DFT results

When AlInS6Zn3 (#146) (with the lattice vectors of Zn3InAlSe6) is calculated with GW (G₀W₀@HSE06), the calculated energy gap is 3.3 eV.
We ran r²SCAN on La2ScO2 (I4/mmm) and found that its calculated energy gap is 0.0 eV.
We ran HSE06+D3(BJ) on C10F8 (#14) (uniaxial strain ∥ [010]: +0.8%) and found that its calculated energy gap is 4.1 eV.
When Cu2GeHgS2Te2 (#5) is calculated with HSE, the calculated energy gap is 0.7 eV.
We ran mTASK on CH7P7O4 (#7) and found that its calculated energy gap is 1.8 eV.
When LiTlTiF6 (P312) (-1.5% biaxial strain in the (0001) plane) is calculated with HSE, the calculated energy gap is 5.2 eV.
We ran GGA-PBEsol on CdSn3TeSe3 (Amm2) and found that its calculated energy gap is 0.0 eV.
We ran GGA-PBEsol on orthorhombic KNbO3 and found that its calculated energy gap is 1.9 eV.
When Mo3O8Ta (#148) (with the lattice vectors of TaRu3O8) is calculated with r²SCAN, the calculated energy gap is 0.0 eV.
We ran HSE on AgPt6Zr (#123) ((001) biaxial strain, ε = +1.2%) and found that its calculated energy gap is 0.0 eV.
We ran GLLB-SC on S2SeTeW2 (#156) and found that its calculated energy gap is 1.0 eV.
We ran r²SCAN on Ag2CrPt9 (#123) (ferromagnetic (001) planes stacked antiferromagnetically) and found that its calculated energy gap is 0.0 eV.